Calculated properties

At the SevenNet-0 (machine-learned potential) level, HfZrSnO6 (space group P3m1) shows a formation enthalpy of -2.75 eV atom⁻¹.